DFT results

Calculations on vacancy-assisted scandium migration in NbAl₃ (niobium trialuminide) in I4/mmm, tetragonal (substitutional on the Al site, paired with V_Al) with PBEsol on r²SCAN geometries (remark: the same calculation in r2SCAN missed its lab check) yield an activation energy of diffusion at a fixed vacancy concentration of 1.19 eV.
With r²SCAN + T-matrix and Boltzmann transport, we obtain for the point defect Pd_C in 4H-carborundum in P6₃mc, hexagonal (4H structure, h site of the C sublattice, 1 × 10^20 charge-neutral defects per cm³) (remark: this method missed its lab check) a mean phonon scattering rate at 2 THz due solely to defect-induced IFC changes of 0.30 ns⁻¹, a mean phonon scattering rate at 3 THz due solely to defect-induced IFC changes of 1.7 ns⁻¹, a mean phonon scattering rate at 4 THz due solely to defect-induced IFC changes of 7.0 ns⁻¹, a mean phonon scattering rate at 6 THz due solely to defect-induced IFC changes of 110 ns⁻¹, a mean phonon scattering rate at 8 THz due solely to defect-induced IFC changes of 150 ns⁻¹ and a mean phonon scattering rate at 12 THz due solely to defect-induced IFC changes of 110 ns⁻¹.
Calculations on a surface Si atom (bonded to Si and 2 Ge, and to Cl of the adsorbate; 0.5 Å below the adsorbate-free surface's top heavy atom) beside reacted Si2Cl6 (split into Cl5Si2 (on Ge) and Cl (on Si)) on clean, dimerized Si₀.₅Ge₀.₅(100) with p(2x2) dimer buckling (coverage = 0.82/nm2) with r²SCAN on r²SCAN+rVV10 geometries (remark: one random arrangement of the alloy; other products may be lower) yield a Si Bader charge (ground state) of 0.79 e and a Bader atomic charge q(Si) in the core-hole final state, hole charge counted of -0.11 e.
Calculations on a Nᵢ-Va_Al pair in Al₃Ti (titanium trialuminide) in I4/mmm, tetragonal (D0_22 phase, vacant Al 4d site) with r²SCAN + defect scattering theory (remark: not checked against measurements) yield a direction-averaged residual resistivity per atomic percent in the dilute limit of 25.0 μΩ cm per at.%, a Δρ0,a/c in the dilute limit of 25.0 μΩ cm per at.% and a residual resistivity increase per at.% of defects along [001], dilute limit of 25.0 μΩ cm per at.%.
Calculations on an O atom (bonded to 2 Ga and 1 Zn; 2.22 Å from the defect) at an O vacancy (charge +2; the missing O was bonded to 2 Ga and 2 Zn; nearest metals Ga at 1.8 Å, Ga at 2.0 Å, Zn at 2.1 Å, Zn at 2.6 Å and Zn at 3.4 Å) in a-Ga-Zn-O (cation ratio Ga:Zn = 1:1) with HSE06 on r²SCAN geometries (remark: such values missed their lab check; a learned potential made the glass; the sign means little, as η is near 1) yield a NQCC C_Q for ¹⁷O of 5.51 MHz.
With r²SCAN+rVV10, we obtain for a 6-atom Sn cluster on monolayer MoTe2 (lowest heaped or upright form) a shortest Sn-Sn distance in the cluster of 2.87 Å, a shortest adsorbate–Te(surface) distance of 3.60 Å, a net Bader charge of the cluster of 0.07 e, a Σm_Hirshfeld over the cluster atoms (spin only) of 0.0 Bohr magnetons and an E_adh (vs. isolated cluster at its as-adsorbed geometry, positive if bound) of 0.73 eV.
With LC-ωPBE-D3(BJ)/SMD//B3LYP-D4, we obtain for aqueous-phase oxidation of the Si-Si bond of SiH₃-SiH₃ (Si cluster model) by HO₂⁻ (microsolvated by 2 additional H2O, c(etchant) = 1 mol/L, oxidation in multiple steps) (remark: this method missed its lab check; the change with temperature is unreliable) a per-bond log10 TST rate (rate in s⁻¹) for 1 M etchant at T = 80 °C of -1.1.
Calculations on the point defect Tc_Ti in tetragonal strontium titanium trioxide (spin state with total moment 0 μB for defect charge +3 and 1 μB for defect charge +2) with DD-r²SCAN (remark: depends on the cell's size; may include a distortion of the host itself) yield a (3+/2+) level relative to the valence band maximum of 1.30 eV and a (3+/2+) level's depth below the conduction band minimum of 2.45 eV.
With optB88-vdW//rev-vdW-DF2, we obtain for ScCl₃(ads) on the mixed Sc–Si termination of ScSi(010) (unit cell edges c < a < b) (remark: the same calculation in rev-vdW-DF2 missed its lab check on binding energies) a harmonic-oscillator adsorption free energy at 10 Pa, 200 °C of -2.75 eV, a harmonic-oscillator adsorption free energy at 10 Pa, 300 °C of -2.48 eV and a harmonic-oscillator adsorption free energy at 10 Pa, 400 °C of -2.21 eV.
Calculations on an ordered monolayer of the sulfonic acid C4H10O3S (R-SO3H → RSO3* + H*, R = butyl, H* on a surface anion) on pristine (001) facet of monoclinic-phase ZrO₂ (3.73 × 10¹⁴ molecules/cm², 1 per cell) with r²SCAN+rVV10 on rev-vdW-DF2 geometries (remark: this kind of calculation missed its lab check; such changes were mostly too negative; the surface may rebuild to a lower form) yield a coating-induced vacuum level shift without band bending of -0.86 eV.
Calculations on interstitial H in amorphous In-Ga oxide (In:Ga = 3:1) (180-atom sample no. 4, Fermi level at the conduction band minimum, against ½H2) with DFT-r2SCAN (remark: a learned potential made the glass; not checked against measurements; corrected for the glass's own relaxation) yield a site-minimum formation energy, charge +1 of -1.34 eV.
With HSE06-D3(BJ)//r²SCAN+rVV10, we obtain for the ligand transfer O* + CCl4 → O-CCl3* + Cl*, which hands Cl to a top Ca atom (originally bonded to 5 O) on unpassivated CaO(100) surface (cell area 1.37 nm²) (remark: not checked against measurements) a reaction energy ΔEr from the isolated reactants to the product of -3.15 eV.
With transition-state theory on r²SCAN+rVV10, we obtain for a lone Co adatom on two epitaxial Mo monolayers strained to the in-plane lattice of the underlying Ta(110) (remark: not checked against measurements; the added element's arrangement is assumed) a single-path hopping rate in the most favorable direction at 25 °C of 160000 s⁻¹, a single-path hopping rate in the most favorable direction at 100 °C of 4.2e+06 s⁻¹, a single-path hopping rate in the most favorable direction at 250 °C of 1.8e+08 s⁻¹ and a single-path hopping rate in the most favorable direction at 400 °C of 1.5e+09 s⁻¹.
With DFT-PBEsol, we obtain for the band of the symmetric C-H stretch of CH2 bonded to C and O (one mode per cell) at the reacting site after the step O-H* + SiMe3(OEt) → O-SiMe2(OEt)* + CH4 on OH-terminated α-cristobalite SiO₂(101) with 4.9 single Si-OH groups per nm² (simulation cell of 1.6 nm²) (remark: not checked against measurements; the product may have lower forms; rough, from few k-points) an IIR per cell (in-plane, x + y) of 0.6 km/mol.
Calculations on B/WC(0001) (W-terminated, clean), single adatom with rev-vdW-DF2 (remark: not checked against measurements) yield an atomic adsorption energy with respect to the isolated atom (negative means binding) of -5.291 eV.
Calculations on zinc blende GaN with Sr on 4.17% of the cation sites and Ti on 4.17% of the cation sites (stress-free, one quasi-random Ga44Sr2Ti2N48 cell) with DFT (LDA) (remark: not checked against measurements) yield an energy relative to the wurtzite phase of 31.3 meV per formula unit.
With DD-RSH-CAM, we obtain for Re on Al's site in In3AlAs4 in P-43m (an ordered alloy) (remark: spin-orbit coupling matters here, and is left out; less sure for a partly filled d or f shell; a charge may not be stable) a (2+/+) level relative to the valence band maximum of 0.26 eV and a (2+/+) level's depth below the conduction band minimum of 0.89 eV.
With ωB97X-D3(BJ), we obtain for the product-side complex Pt(acac)I···SiH₂IOC(CH₃)(CHC(CH₃)(O)) formed in the gas-phase ligand exchange of Pt(acac)2 with SiH₂I₂ (singlet; acac: acetylacetonate) a Si-O bond distance (bond that forms during the reaction) of 1.72 Å and a Mayer bond order (MBO) of the Si–O bond created during the reaction of 1.84.
Calculations on Zr on Hf's site next to Zr on Hf's site in monoclinic HfO2 in P21/c (charge 0) with DFT-r2SCAN yield a 2-atom average of the Hf net atomic charge (Bader) at 5.0 Å from the defect center of 2.65 e.
Calculations on the reaction Hf* + 4 F* + 4 HBr(g) → Hf vacancy + HfBr4(g) + 4 HF(g) at a top Hf atom (originally bonded to 6 F; already out on the surface, 6.3 Å from its lattice site) on fluorinated monoclinic HfO2(-111), with 18.3 F per nm² (in a rebuilt form of the surface, 1.31 nm² cell) with RPBE//r²SCAN+rVV10 (remark: r2SCAN+rVV10 missed its lab check on which materials etch; the surface has many rebuilt forms, and lower ones may exist; the surface is metastable, as it has a lower form) yield an overall energy of reaction per atom etched of 1.84 eV.
With TASK on r²SCAN+rVV10 geometries, we obtain for γ-InSe (R3m) with P on 6.25% of the Se sites (1.1×10²¹ cm⁻³) (bulk layered crystal, periodic array of neutral dopants, site beside 3 In (in its layer's lower half, along z), at the undoped r2SCAN+rVV10 lattice, site symmetry 3m, no spin-orbit coupling) (remark: the same calculation in HSE06 missed its lab check; another form is close in energy, and other methods may prefer it; the mass is rough, as the band is strongly mixed) a hole effective mass from the plasma frequency of 0.684 mₑ and an unscreened plasma frequency of 1.46 eV.
With r²SCAN+rVV10, we obtain for the reaction Sn-O + NH3 → Sn-NH2 + H-O of one molecule with one Sn-O bond in non-crystalline SnO₂ (single representative site, originally r(Sn–O) = 2.07 Å, 5 O on the target Sn, 3 Sn on the leaving O, angles to the bond 113°/128°, molecule alongside prior to reaction) (remark: a learned potential made the glass; other bonds change too) a net Bader charge of the tin atom under attack of 2.55 e, a partial charge (Bader) on the leaving O of -1.24 e, an AIM charge on the nitrogen atom from the reactant molecule of -1.45 e and a q_Bader(transferred H) of 0.52 e.
With DFT-r2SCAN, we obtain for Li at an Ru site in a-Ru₅₀Ti₅₀ (site average) (remark: this method missed its lab check; a learned potential made the glass; only 2 sites gave a value; sites were chosen for an easy hop of the host's atom) a Q − Q_self for the vacancy hop, with Ru as the self-diffusing atom (barrier difference less binding) of -0.05 eV.
Calculations on the reaction WF6 → WF5* + F* (dissociative adsorption) on monolayer MoS2, with one top S in 16 missing (1.40 nm² cell) with r²SCAN+rVV10 (remark: the saddle covers only part of the step) yield a Bader charge on the reacting Mo atom in the transition state of 1.37 e, a Bader charge on the reacting S atom in the transition state of -0.64 e, a Bader charge on the reacting W atom in the transition state of 3.05 e and a Bader charge on the reacting F atom in the transition state of -0.76 e.